First-principles data

trigonal GePb2C2Sn (space group P3m1, no. 156) / DFT-PBE / volume 23 Å^3/atom
WMoO6 (space group I4/mmm) / DFT-PBEsol / volume 14 Å^3/atom
hexagonal Sc2InAlO6 (space group P-6m2, no. 187) / TPSS / conduction-band effective mass 0.55 m_e
tetragonal Sn2InTaO6 (space group P4/mmm, no. 123) / r2SCAN+rVV10 / conduction-band effective mass 0.26 m_e
β-Si3N4, +1% (11-20) biaxial strain / DFT-PBEsol / hole conductivity effective mass (directional harmonic mean) 0.987 m_e / E_strain 2.946 meV atom⁻¹ / mean in-plane normal stress in the tension-positive convention 4.596 GPa
cubic ZrNi3 (space group Pm-3m, no. 221), same cell size and shape as TiNi3 / DFT-PBEsol / G_VRH 115.5 GPa / E_VRH 307.9 GPa / stiffness matrix element C11 423.9 GPa / stiffness matrix element C12 247.8 GPa / stiffness matrix element C44 138.5 GPa / highest spin moment of any atom 0.000 μB
orthorhombic Ta2VNbO10 (space group Amm2, no. 38), under 20 GPa pressure / DFT-PBE / theoretical minimum direct band gap 1.799 eV
tetragonal BaPd2Sb2 (space group P4/mmm, no. 123), -1% (001) biaxial strain / DFT-PBEsol / out-of-plane strain ε⊥ for the (001) orientation 0.993 %
tetragonal ZrNbN2 (space group P4/mmm, no. 123) / DFT-PBE / DOS within ~0.2 eV of EF 0.446 states/eV per atom
orthorhombic GeZr2SiO8 (space group Imm2, no. 44) / AM05 (remark: doubtful: it includes the strain energy of another functional's geometry) / relative energy vs. the Cmm2 ordering with 60% heteroatomic pairs 1.358 meV atom⁻¹
trigonal Al2PAs (space group P3m1, no. 156), -0.75% (0001) biaxial strain / DFT (r2SCAN) / lowest zone-center optical phonon frequency (negative if imaginary) 52.24 cm^-1 / relative permittivity εr (electronic contribution, averaged over directions) 7.736 / long-wavelength refractive index n∞ averaged over polarisation directions 2.781 / Δn (ne − no) 0.013
tetragonal Li3PTe4 (space group I-42m, no. 121) / HSE06@PBE / theoretical band gap 1.5 eV
monoclinic TiSiN2O (space group Cc, no. 9) / rev-vdW-DF2 / theoretical minimum direct band gap 2.494 eV
cubic NaPb2O6I (space group Fm-3m, no. 225) / DFT-PBEsol (remark: doubtful) / conduction-band effective mass 0.73 m_e
tetragonal YTaO4 (space group P-4m2, no. 115) / DFT (r2SCAN) (remark: doubtful) / conduction-band effective mass 0.73 m_e
rocksalt ScN (space group Fm-3m, no. 225) / PBE+SOC / formation energy from the elements -1.9 eV atom⁻¹ [expt.: formation enthalpy = -285 kJ/mol, or -1.48 eV/atom (298 K)]
PtCo2Ni (space group P3m1) / DFT-PBE / net magnetic moment μ 1.1 Bohr magnetons per atom
AlP, sheet / PET-OMat-S (machine-learned potential) (remark: without LO-TO splitting) / top zone-centre optical mode 529 cm^-1
rhombohedral SnGe (space group R-3m, no. 166) / DFT-PBE / unit-cell parameter a 4.388 angstrom / lattice constant c 21.86 angstrom / mass per unit volume 5.230 g cm⁻³ / average nearest-neighbor distance ⟨dNN⟩ 2.662 angstrom / shortest Sn nearest-neighbor distance 2.690 angstrom
hexagonal Zr2CO (space group P63/mmc, no. 194) / TPSS / DOS within ~0.2 eV of EF 0.254 states/eV per atom
InGa2AlO6 (space group R3), +3% biaxial strain in the (0001) plane / DFT-PBE / conduction-band effective mass 0.21 m_e
rock-salt CaS (space group Fm-3m), +1.5% biaxial strain in the (001) plane / optB88-vdW (remark: doubtful) / conduction-band effective mass 0.44 m_e
monoclinic NaLiTiCoO4 (space group Cm, no. 8) / DFT-PBE (remark: doubtful) / net magnetic moment μ 0.4 Bohr magnetons per atom
hexagonal MoN (space group P63/mmc, no. 194), -0.8% (0001) biaxial strain / PET-OMAD-S (machine-learned potential) / E_strain 2.352 meV atom⁻¹ / mean in-plane normal stress in the tension-positive convention -4.865 GPa